Relaxed structures from a DFT study of interstitial Cu at the 90° Shockley partial in Ge (Fd-3m)

They can include metastable forms and reference structures, such as a clean host or a free molecule. Learned potentials proposed many of the starting structures, and made any amorphous part.

The defect in the dipole's cell (CuGe576, charge -1), relaxed in r2SCAN:
577
Lattice="19.6666 -19.7399 -0.006 21.9507 19.7399 -0.0039 0 0 16.0607" pbc="T T T"
Ge 24.11 -13.56 0.036
Ge 17.207 -13.548 0.024
Ge 19.514 -12.729 0.024
Ge 26.374 -12.689 0.032
Ge 12.457 -10.279 0.016
Ge 7.799 -6.953 0.044
Ge 10.129 -6.045 0.04
Ge 33.156 -3.004 0.042
Ge 32.074 3.571 -0.006
Ge 32.072 6.075 0.007
Ge 34.418 6.961 0.021
Ge 27.414 9.447 -0.003
Ge 29.754 10.281 0.021
Ge 15.828 12.732 0.038
Ge 22.713 12.743 0.025
Ge 18.112 13.562 0.019
Ge 25.026 13.564 0.036
Ge 21.947 -16.857 0.079
Ge 17.321 -16.009 0.052
Ge 10.118 -3.521 0.064
Ge 5.281 -2.871 0.099
Ge 39.791 -0.415 0.088
Ge 37.502 0.435 0.092
Ge 36.975 2.881 0.055
Ge 9.043 3.032 0.114
Ge 4.547 3.727 0.09
Ge 18.021 16.009 0.051
Ge 24.926 16.026 0.072
Ge 20.297 16.855 0.062
Ge 2.601 0.421 0.171
Ge 4.952 -0.41 0.251
Ge 9.491 0.653 0.541
Ge 34.215 0.519 1.402
Ge 11.862 0.672 1.495
Ge 30.03 -0.651 1.837
Ge 16.437 -0.413 1.775
Ge 18.794 0.415 1.847
Ge 27.492 -6.212 1.95
Ge 27.534 -3.785 1.931
Ge 20.758 -3.7 1.92
Ge 13.724 -3.63 1.899
Ge 29.824 -3.063 1.937
Ge 16.124 -2.863 1.901
Ge 23.085 -2.862 1.922
Ge 23.339 -0.407 1.875
Ge 25.678 0.418 1.855
Ge 33.437 2.821 1.944
Ge 19.093 2.868 1.903
Ge 26.055 2.863 1.928
Ge 12.307 3.053 1.868
Ge 28.462 3.628 1.943
Ge 21.427 3.707 1.919
Ge 14.619 3.761 1.886
Ge 14.678 6.201 1.929
Ge 10.124 7.11 1.946
Ge 20.668 -13.565 2.04
Ge 13.699 -13.549 2.037
Ge 16.02 -12.723 2.025
Ge 22.958 -12.737 2.038
Ge 15.981 -10.257 1.997
Ge 22.909 -10.285 1.999
Ge 29.777 -10.215 1.951
Ge 11.287 -9.428 2.028
Ge 18.307 -9.445 1.991
Ge 25.196 -9.447 1.993
Ge 32.084 -7.071 1.962
Ge 18.33 -6.983 1.955
Ge 25.2 -7.009 1.963
Ge 11.301 -6.917 2.035
Ge 20.656 -6.161 1.954
Ge 34.339 -6.165 2.033
Ge 13.658 -6.116 1.954
Ge 36.526 -2.904 2.045
Ge 36.364 -0.444 2.043
Ge 35.742 3.73 2.042
Ge 28.543 6.112 1.977
Ge 21.542 6.169 1.953
Ge 30.908 6.904 2.028
Ge 16.977 7.007 1.95
Ge 23.874 6.992 1.964
Ge 30.921 9.417 2.03
Ge 16.995 9.454 1.987
Ge 23.908 9.458 1.996
Ge 12.435 10.253 1.96
Ge 19.29 10.288 1.995
Ge 26.239 10.274 2.007
Ge 19.252 12.743 2.03
Ge 26.214 12.748 2.038
Ge 21.548 13.568 2.039
Ge 18.494 -16.849 2.073
Ge 20.782 -16.021 2.08
Ge 6.589 -6.151 2.057
Ge 6.511 -3.675 2.094
Ge 34.246 -3.711 2.103
Ge 8.828 -2.77 2.111
Ge 40.774 0.429 2.148
Ge 5.695 2.896 2.109
Ge 7.915 3.829 2.11
Ge 7.855 6.261 2.051
Ge 21.445 16.024 2.074
Ge 23.737 16.854 2.089
Ge 1.498 -0.42 2.18
Cu 32.238 -0.189 2.29
Ge 6.061 0.444 2.282
Ge 8.438 -0.326 2.476
Ge 12.927 -0.31 3.578
Ge 29.01 0.292 3.834
Ge 15.323 0.428 3.758
Ge 17.269 -3.701 3.917
Ge 24.176 -3.707 3.94
Ge 19.625 -2.876 3.925
Ge 26.482 -2.893 3.933
Ge 12.556 -2.761 3.898
Ge 19.897 -0.42 3.87
Ge 26.684 -0.436 3.89
Ge 22.24 0.426 3.891
Ge 29.596 2.716 3.943
Ge 15.667 2.875 3.886
Ge 22.552 2.879 3.929
Ge 17.985 3.7 3.914
Ge 24.913 3.703 3.939
Ge 11.26 3.938 3.9
Ge 11.264 6.34 3.941
Ge 13.578 7.043 3.942
Ge 17.188 -13.56 4.041
Ge 19.499 -12.741 4.041
Ge 26.374 -12.69 4.048
Ge 12.45 -10.295 4.033
Ge 19.458 -10.279 4.006
Ge 26.336 -10.258 4.005
Ge 14.79 -9.456 4.002
Ge 21.766 -9.454 4.002
Ge 28.625 -9.444 3.963
Ge 14.818 -6.97 3.967
Ge 21.785 -6.995 3.969
Ge 28.617 -7.029 3.956
Ge 30.931 -6.314 3.959
Ge 17.17 -6.168 3.959
Ge 24.09 -6.163 3.967
Ge 30.916 -3.916 3.95
Ge 32.095 3.403 4.005
Ge 32.085 5.97 4.02
Ge 18.09 6.161 3.952
Ge 25.026 6.17 3.971
Ge 34.403 6.937 4.037
Ge 20.402 6.995 3.964
Ge 27.382 6.969 3.983
Ge 13.577 9.462 3.965
Ge 20.433 9.455 3.997
Ge 27.413 9.451 4.013
Ge 15.861 10.29 3.992
Ge 22.746 10.28 4.008
Ge 29.754 10.281 4.036
Ge 15.817 12.73 4.029
Ge 22.713 12.742 4.041
Ge 18.094 13.576 4.037
Ge 21.947 -16.858 4.095
Ge 17.293 -16.023 4.071
Ge 24.109 -13.56 4.052
Ge 7.8 -6.954 4.059
Ge 10.13 -6.046 4.055
Ge 10.12 -3.522 4.079
Ge 5.282 -2.873 4.114
Ge 33.103 -2.918 4.138
Ge 39.596 -0.412 4.132
Ge 36.927 2.899 4.071
Ge 9.043 3.031 4.129
Ge 4.548 3.728 4.106
Ge 25.027 13.561 4.051
Ge 17.995 16.029 4.073
Ge 24.926 16.023 4.088
Ge 20.267 16.866 4.081
Ge 2.61 0.423 4.188
Ge 37.215 0.433 4.161
Ge 4.958 -0.411 4.266
Ge 32.469 -0.551 4.548
Ge 9.494 0.653 4.555
Ge 11.863 0.672 5.509
Ge 30.23 -0.686 5.684
Ge 16.436 -0.413 5.795
Ge 27.537 -3.779 5.943
Ge 20.751 -3.705 5.942
Ge 13.723 -3.631 5.915
Ge 29.832 -3.069 5.94
Ge 16.123 -2.864 5.918
Ge 23.077 -2.866 5.946
Ge 23.319 -0.409 5.917
Ge 18.791 0.415 5.873
Ge 25.649 0.424 5.909
Ge 19.092 2.868 5.921
Ge 26.053 2.866 5.946
Ge 12.308 3.054 5.883
Ge 21.426 3.708 5.941
Ge 14.62 3.762 5.902
Ge 14.678 6.202 5.946
Ge 15.995 -12.749 6.044
Ge 15.968 -10.276 6.015
Ge 22.91 -10.284 6.014
Ge 29.775 -10.222 5.967
Ge 18.296 -9.458 6.008
Ge 11.287 -9.432 6.043
Ge 25.198 -9.445 6.009
Ge 32.078 -7.084 5.969
Ge 18.323 -6.992 5.973
Ge 25.207 -7.005 5.977
Ge 11.3 -6.92 6.049
Ge 20.65 -6.167 5.973
Ge 27.502 -6.207 5.962
Ge 34.346 -6.225 6.045
Ge 13.657 -6.118 5.97
Ge 28.465 3.634 5.95
Ge 28.541 6.115 5.987
Ge 21.541 6.17 5.97
Ge 30.915 6.882 6.023
Ge 16.976 7.011 5.961
Ge 23.873 6.993 5.983
Ge 10.123 7.105 5.961
Ge 30.924 9.403 6.034
Ge 16.993 9.459 5.994
Ge 23.908 9.459 6.013
Ge 12.431 10.243 5.973
Ge 19.289 10.29 6.006
Ge 26.239 10.274 6.025
Ge 19.248 12.746 6.038
Ge 21.544 13.572 6.048
Ge 18.484 -16.849 6.086
Ge 20.776 -16.022 6.091
Ge 13.669 -13.589 6.055
Ge 20.665 -13.566 6.054
Ge 22.956 -12.737 6.052
Ge 6.589 -6.152 6.071
Ge 34.27 -3.792 6.087
Ge 6.512 -3.676 6.108
Ge 36.504 -2.887 6.083
Ge 8.829 -2.771 6.125
Ge 40.737 0.425 6.131
Ge 33.379 2.761 6.092
Ge 5.697 2.895 6.123
Ge 35.694 3.677 6.076
Ge 7.915 3.827 6.125
Ge 7.854 6.258 6.067
Ge 26.215 12.747 6.055
Ge 21.439 16.029 6.082
Ge 23.732 16.854 6.097
Ge 1.473 -0.421 6.169
Ge 36.104 -0.439 6.198
Ge 6.067 0.444 6.295
Ge 33.707 0.319 6.428
Ge 8.442 -0.326 6.491
Ge 12.924 -0.311 7.592
Ge 29.226 0.305 7.73
Ge 15.317 0.428 7.774
Ge 17.268 -3.7 7.935
Ge 19.624 -2.874 7.946
Ge 26.512 -2.871 7.943
Ge 12.554 -2.762 7.912
Ge 19.896 -0.418 7.898
Ge 26.837 -0.421 7.855
Ge 22.241 0.427 7.929
Ge 29.636 2.759 7.945
Ge 15.665 2.875 7.902
Ge 22.555 2.881 7.949
Ge 17.982 3.703 7.929
Ge 11.261 3.938 7.916
Ge 19.462 -10.276 8.021
Ge 26.339 -10.255 8.02
Ge 14.791 -9.453 8.019
Ge 21.771 -9.448 8.016
Ge 28.628 -9.441 7.979
Ge 14.818 -6.968 7.983
Ge 21.796 -6.988 7.985
Ge 28.625 -7.024 7.971
Ge 30.941 -6.319 7.972
Ge 17.169 -6.167 7.976
Ge 24.105 -6.15 7.981
Ge 30.933 -3.92 7.95
Ge 24.198 -3.692 7.956
Ge 24.92 3.703 7.961
Ge 18.088 6.163 7.965
Ge 25.029 6.169 7.988
Ge 11.264 6.34 7.957
Ge 13.578 7.046 7.959
Ge 20.4 6.998 7.979
Ge 27.387 6.963 8.002
Ge 27.415 9.447 8.029
Ge 13.576 9.466 7.982
Ge 20.432 9.458 8.009
Ge 15.867 10.277 8.011
Ge 22.744 10.283 8.021
Ge 29.757 10.273 8.045
Ge 15.83 12.712 8.05
Ge 21.945 -16.857 8.105
Ge 17.294 -16.021 8.087
Ge 17.19 -13.56 8.057
Ge 24.111 -13.559 8.065
Ge 19.5 -12.738 8.055
Ge 26.376 -12.688 8.063
Ge 12.453 -10.289 8.05
Ge 7.802 -6.959 8.069
Ge 10.13 -6.047 8.069
Ge 10.119 -3.524 8.093
Ge 33.158 -3.009 8.125
Ge 5.28 -2.872 8.124
Ge 39.635 -0.412 8.144
Ge 36.938 2.878 8.088
Ge 9.045 3.032 8.144
Ge 32.088 3.517 8.067
Ge 4.547 3.728 8.118
Ge 32.075 6.037 8.058
Ge 34.408 6.946 8.057
Ge 22.711 12.745 8.051
Ge 18.101 13.572 8.051
Ge 25.024 13.564 8.063
Ge 18.002 16.025 8.085
Ge 24.924 16.025 8.098
Ge 20.275 16.864 8.095
Ge 2.598 0.421 8.182
Ge 37.279 0.416 8.161
Ge 4.951 -0.411 8.268
Ge 32.725 -0.629 8.567
Ge 9.497 0.654 8.569
Ge 11.864 0.672 9.524
Ge 30.377 -0.638 9.64
Ge 16.427 -0.412 9.811
Ge 13.72 -3.629 9.93
Ge 29.905 -3.022 9.942
Ge 16.119 -2.862 9.934
Ge 23.399 -0.406 9.917
Ge 18.779 0.42 9.889
Ge 25.771 0.412 9.899
Ge 19.089 2.873 9.937
Ge 12.308 3.053 9.898
Ge 14.619 3.762 9.918
Ge 15.973 -10.27 10.03
Ge 22.921 -10.272 10.028
Ge 29.777 -10.217 9.984
Ge 18.301 -9.452 10.023
Ge 25.211 -9.428 10.023
Ge 32.083 -7.072 9.992
Ge 18.33 -6.987 9.988
Ge 25.229 -6.983 9.992
Ge 20.658 -6.161 9.987
Ge 27.529 -6.175 9.975
Ge 13.657 -6.115 9.985
Ge 20.764 -3.699 9.956
Ge 27.589 -3.736 9.952
Ge 23.095 -2.858 9.96
Ge 26.078 2.864 9.961
Ge 28.489 3.619 9.972
Ge 21.424 3.712 9.955
Ge 28.549 6.108 10.006
Ge 14.678 6.202 9.961
Ge 21.539 6.173 9.984
Ge 16.978 7.004 9.978
Ge 23.871 6.996 9.996
Ge 10.124 7.109 9.977
Ge 16.999 9.448 10.012
Ge 23.907 9.461 10.025
Ge 12.432 10.252 9.992
Ge 19.291 10.288 10.021
Ge 26.238 10.275 10.037
Ge 18.495 -16.847 10.098
Ge 20.784 -16.016 10.104
Ge 13.68 -13.585 10.071
Ge 20.673 -13.559 10.067
Ge 16.003 -12.742 10.06
Ge 22.964 -12.728 10.066
Ge 11.288 -9.426 10.059
Ge 11.3 -6.916 10.065
Ge 6.589 -6.151 10.08
Ge 34.359 -6.235 10.062
Ge 34.297 -3.806 10.114
Ge 6.512 -3.675 10.118
Ge 36.529 -2.888 10.099
Ge 8.828 -2.771 10.137
Ge 40.776 0.43 10.138
Ge 33.405 2.757 10.096
Ge 5.697 2.896 10.135
Ge 35.712 3.682 10.088
Ge 7.916 3.829 10.138
Ge 7.856 6.261 10.081
Ge 30.907 6.915 10.057
Ge 30.92 9.424 10.059
Ge 19.253 12.743 10.053
Ge 26.214 12.748 10.066
Ge 21.548 13.569 10.063
Ge 21.445 16.026 10.096
Ge 23.737 16.854 10.112
Ge 1.499 -0.419 10.181
Ge 36.22 -0.429 10.208
Ge 6.068 0.444 10.299
Ge 8.441 -0.326 10.499
Ge 33.861 0.325 10.472
Ge 12.919 -0.309 11.61
Ge 29.4 0.274 11.82
Ge 15.312 0.43 11.791
Ge 17.271 -3.696 11.946
Ge 12.552 -2.76 11.928
Ge 19.91 -0.416 11.895
Ge 26.942 -0.418 11.876
Ge 22.261 0.427 11.912
Ge 15.664 2.876 11.918
Ge 17.981 3.705 11.947
Ge 11.259 3.936 11.931
Ge 19.469 -10.269 12.034
Ge 26.348 -10.243 12.035
Ge 14.796 -9.446 12.033
Ge 21.778 -9.441 12.03
Ge 28.637 -9.423 11.994
Ge 14.821 -6.962 11.997
Ge 21.806 -6.981 11.997
Ge 28.641 -7 11.988
Ge 30.954 -6.273 11.991
Ge 17.172 -6.163 11.988
Ge 24.116 -6.141 11.995
Ge 30.965 -3.861 11.983
Ge 24.221 -3.683 11.965
Ge 19.627 -2.871 11.954
Ge 26.542 -2.856 11.957
Ge 29.671 2.751 11.973
Ge 22.56 2.881 11.957
Ge 24.924 3.702 11.967
Ge 18.087 6.165 11.985
Ge 25.028 6.169 11.999
Ge 11.263 6.338 11.972
Ge 13.577 7.045 11.974
Ge 20.401 6.997 11.994
Ge 27.384 6.965 12.013
Ge 13.577 9.464 11.998
Ge 20.433 9.456 12.025
Ge 27.413 9.45 12.042
Ge 15.871 10.268 12.026
Ge 22.746 10.281 12.037
Ge 21.955 -16.853 12.118
Ge 17.312 -16.012 12.1
Ge 17.201 -13.551 12.071
Ge 24.117 -13.552 12.079
Ge 19.51 -12.73 12.069
Ge 26.381 -12.678 12.077
Ge 12.458 -10.281 12.064
Ge 7.797 -6.946 12.086
Ge 10.128 -6.042 12.084
Ge 10.117 -3.52 12.109
Ge 33.203 -2.955 12.131
Ge 5.285 -2.874 12.139
Ge 36.959 2.886 12.101
Ge 32.112 3.522 12.069
Ge 4.554 3.734 12.132
Ge 32.089 6.045 12.069
Ge 34.419 6.956 12.072
Ge 29.75 10.292 12.061
Ge 15.838 12.699 12.065
Ge 22.715 12.741 12.066
Ge 18.108 13.566 12.066
Ge 25.028 13.562 12.078
Ge 18.013 16.018 12.103
Ge 24.929 16.023 12.112
Ge 20.286 16.86 12.111
Ge 39.701 -0.41 12.154
Ge 2.629 0.427 12.189
Ge 37.372 0.432 12.163
Ge 9.041 3.03 12.159
Ge 4.969 -0.411 12.279
Ge 32.855 -0.553 12.616
Ge 9.486 0.651 12.586
Ge 11.856 0.671 13.542
Ge 16.434 -0.411 13.82
Ge 13.722 -3.627 13.944
Ge 16.122 -2.861 13.946
Ge 30.469 -0.616 13.877
Ge 23.387 -0.406 13.908
Ge 18.79 0.418 13.892
Ge 25.752 0.411 13.876
Ge 19.093 2.87 13.949
Ge 12.306 3.052 13.914
Ge 14.617 3.761 13.933
Ge 15.981 -10.259 14.044
Ge 22.924 -10.268 14.043
Ge 29.776 -10.217 13.997
Ge 18.307 -9.445 14.037
Ge 25.214 -9.423 14.038
Ge 32.08 -7.066 14.007
Ge 18.333 -6.982 14
Ge 25.232 -6.978 14.007
Ge 20.661 -6.158 13.998
Ge 27.532 -6.165 13.993
Ge 13.658 -6.112 13.999
Ge 20.766 -3.696 13.963
Ge 27.597 -3.722 13.975
Ge 29.914 -3.006 13.989
Ge 23.098 -2.858 13.965
Ge 26.076 2.861 13.967
Ge 28.485 3.622 13.979
Ge 21.427 3.71 13.965
Ge 28.547 6.111 14.014
Ge 14.677 6.202 13.977
Ge 21.541 6.172 13.999
Ge 16.976 7.01 13.999
Ge 23.873 6.994 14.011
Ge 10.123 7.109 13.991
Ge 16.995 9.458 14.037
Ge 23.907 9.459 14.042
Ge 12.43 10.256 14.003
Ge 19.293 10.284 14.037
Ge 18.511 -16.842 14.112
Ge 20.796 -16.011 14.119
Ge 13.699 -13.563 14.085
Ge 20.679 -13.554 14.082
Ge 16.019 -12.727 14.074
Ge 22.969 -12.724 14.081
Ge 11.289 -9.421 14.072
Ge 11.301 -6.912 14.079
Ge 34.364 -6.246 14.071
Ge 6.588 -6.15 14.102
Ge 34.299 -3.823 14.114
Ge 6.509 -3.674 14.139
Ge 36.534 -2.898 14.112
Ge 40.841 0.44 14.138
Ge 33.426 2.831 14.111
Ge 35.744 3.71 14.105
Ge 7.854 6.26 14.096
Ge 30.903 6.931 14.055
Ge 30.918 9.436 14.065
Ge 26.238 10.274 14.054
Ge 19.258 12.737 14.068
Ge 26.213 12.748 14.084
Ge 21.553 13.565 14.078
Ge 21.454 16.019 14.11
Ge 23.745 16.853 14.125
Ge 8.826 -2.77 14.156
Ge 1.54 -0.417 14.187
Ge 36.348 -0.426 14.195
Ge 5.694 2.896 14.153
Ge 7.914 3.828 14.154
Ge 6.056 0.443 14.325
Ge 8.433 -0.326 14.522
Ge 34.068 0.463 14.54
Ge 12.923 -0.31 15.623
Ge 29.173 0.305 15.831
Ge 15.319 0.428 15.803
Ge 12.554 -2.761 15.944
Ge 19.908 -0.417 15.904
Ge 26.8 -0.419 15.902
Ge 22.257 0.425 15.916
Ge 15.666 2.874 15.932
Ge 11.259 3.939 15.947
Ge 19.468 -10.269 16.049
Ge 14.796 -9.443 16.046
Ge 21.776 -9.444 16.045
Ge 28.624 -9.442 16.008
Ge 14.821 -6.961 16.011
Ge 21.798 -6.985 16.011
Ge 28.616 -7.027 16.004
Ge 30.928 -6.317 16.015
Ge 17.173 -6.162 16.002
Ge 24.105 -6.149 16.009
Ge 30.929 -3.92 16.012
Ge 17.272 -3.696 15.959
Ge 24.2 -3.692 15.979
Ge 19.63 -2.873 15.966
Ge 26.514 -2.87 15.977
Ge 32.422 -0.66 16.03
Ge 29.626 2.759 15.998
Ge 22.558 2.879 15.969
Ge 17.983 3.702 15.959
Ge 24.921 3.698 15.977
Ge 18.089 6.162 15.999
Ge 25.029 6.165 16.013
Ge 11.264 6.342 15.986
Ge 13.578 7.049 15.988
Ge 20.401 6.996 16.01
Ge 27.386 6.961 16.028
Ge 13.577 9.47 16.011
Ge 20.433 9.457 16.044
Ge 26.336 -10.257 16.05
Ge 15.864 10.291 16.051
Ge 22.746 10.281 16.054
